DFT results

Within rev-vdW-DF2, the reaction between adsorbed cyclo[C(C(C)(CH₂))CCC(CH₃)(O)CHCH] and adsorbed O that yields adsorbed cyclo[C(C(C)(CH))CCC(CH₃)(O)CHCH] and OH on Ru(101̄1) (remark: not checked against measurements) is found to have a reaction energy (each species adsorbed separately) of 0.68 eV.